We ran HSE06-D3(BJ)//r²SCAN+rVV10 on the reaction Ca* + 2 F* + 2 SiCl4(g) → Ca vacancy + CaCl2(g) + 2 SiFCl3(g) at a top Ca atom (originally bonded to 7 F) on CaF2(111) facet (periodic surface cell, 1.52 nm² in area) (remark: r2SCAN+rVV10 missed its lab check on which materials etch) and found that its overall energy of reaction per atom etched is 5.00 eV.
When the initial uptake of tricarbonyl(trimethylenemethane)ruthenium after the inhibitor 1-hexyne (100 Pa; a full layer wherever it stays) on bare Ru(0001) versus amorphous SiO2 with 4.1 OH per nm² (precursor at 10 Pa) is calculated with transition-state theory on rev-vdW-DF2//r²SCAN+rVV10 (no better than guessing on published processes) (remark: this method missed its lab check on sticking probabilities; first steps on ideal surfaces, not a film's selectivity; one patch of a glass that a learned potential made; the limits are for a further step that takes 1 s or no time; the reference surface relaxed to a lower form; the slab has a lower form; this approach missed its lab check on selectivity; uptake on Ru(0001) may be too low), the lower limit of log10 r_uptake(Ru(0001)) − log10 r_uptake(SiO2) at 250 °C is -73.3, the lower limit of log10 r_uptake(Ru(0001)) − log10 r_uptake(SiO2) at 350 °C is -61.5, the upper estimate of log10 of the uptake rate on Ru(0001) relative to SiO2 at 250 °C is -71.0 and the upper estimate of log10 of the uptake rate on Ru(0001) relative to SiO2 at 350 °C is -57.5.
We ran ωB97X-D3(BJ) on WCl5 + CH3OH → W(CH3O)Cl4 + HCl (gas-phase protonolysis) and found that its 298 K reaction entropy at 1 bar is -4.6 J/(mol K) and its ΔZPE_rxn is -9.5 kJ mol⁻¹.
When the etch step H2O2(g) → H2O (near the surface, with no covalent bond to it) + O (on the site's own Si and its neighbour Si), with the surface's Si-Si parted (the first reaction of H2O2 near the Si-H end group's bond of (*Si)2(*SiH)SiH) on Si(100)(2×1)-H, one H atop each dimer atom (periodic surface cell, 1.18 nm² in area) is calculated with RPBE//r²SCAN+rVV10 (remark: r2SCAN+rVV10 missed its lab check on barriers; another bond may react more easily), the intrinsic barrier from the adsorbed state is 0.69 eV, the E_TS relative to the separated reactants is 0.84 eV, the reverse activation energy is 5.36 eV and the effective activation energy E_a,eff (largest uphill climb from any state to a later one) is 0.84 eV.
When gaseous V(O)Me (name: methyloxovanadium) is calculated with B2GP-PLYP-D3(BJ)//ωB97X-D3(BJ) (remark: not checked against measurements), the IP_ad is 7.49 eV, the EA_vert is 1.01 eV, the adiabatic electron affinity (EA_a) is 1.13 eV and the vertical detachment energy of the anion is 1.19 eV.
We ran r²SCAN+rVV10//PBE0-D3(BJ) on the gas-phase reaction WOBr2 → WBr2 + O (remark: not checked against measurements; a ground state's spin is unsure) and found that its enthalpy change for the reaction at 298 K is 749.5 kJ mol⁻¹.
We ran HSE06 (relaxed in HSE06) on interstitial F in amorphous In-Ga-Zn-O with an In:Ga:Zn atomic ratio of 3:2:1 (site where it relaxes to a fluoride ion in the -1 charge state, F coordinated to two In (2.14, 2.26 Å) and one Ga (2.31 Å), Fermi level at the CBM, referenced to ½F2) (remark: a learned potential made the glass; not checked against measurements; one site in one model) and found that its ΔE_f (charge -1) is -2.48 eV.
When the SnO + H channel of gas-phase Sn(O)H dissociation is calculated with r²SCAN-D4//ωB97X-D3(BJ) (remark: not checked against measurements), the bond strength (BDE, 0 K) is 0.93 eV.
When In(CH3N5)(OH)2(H2O)3⁺ (aq) (distorted octahedral, singlet, ligand bound by 1 ring N, protonated at ring N; ligand, in any protonation state: 5-aminotetrazolate) is calculated with ωB97M-V/SMD//B3LYP-D4 with no outer waters, the Wiberg bond order of the In–N(ring) bond is 0.35, the smallest In–O(hydroxide) Wiberg bond index (WBI) is 0.51, the largest In–O(hydroxo) Wiberg bond index is 0.58, the lowest In–OH2 Wiberg bond index is 0.24 and the max Wiberg BO for In–aqua bonds is 0.25.
When Pbca-phase HfO2:W (W on 12.5% of cation sites) with compensating cation vacancies on 6.25% of cation sites (fully relaxed Hf26W4O64 supercell, one special quasi-random structure) is calculated with r2SCAN (remark: not checked against measurements), the shortest lattice parameter of the pseudocubic cell is 4.973 angstrom, the b_pc (a_pc ≤ b_pc ≤ c_pc) is 5.060 angstrom and the longest cell edge in the pseudocubic setting is 5.209 angstrom.
We ran rev-vdW-DF2 on MoOI(ads) on Mo(110) (remark: this method missed its lab check on binding energies) and found that its harmonic Gibbs free energy of adsorption at 10 Pa and 200 °C is -5.06 eV, its harmonic Gibbs free energy of adsorption at 10 Pa and 300 °C is -4.76 eV and its harmonic Gibbs free energy of adsorption at 10 Pa and 400 °C is -4.46 eV.
When antipolar o-Hf0.5Zr0.5O2 (Pbca) with 6.25% of cation sites occupied by Sc and 6.25% by Ta (fully relaxed Hf14Zr14Sc2Ta2O64 supercell, one special quasi-random structure) is calculated with HSE06 on r²SCAN+rVV10 geometries (remark: not checked against measurements), the highest occupied electronic level measured from that of the polar Pca2_1 structure, with energies lined up at the anions is -0.12 eV and the conduction band edge relative to that of the polar Pca21 phase, with levels aligned at the anions is -0.14 eV.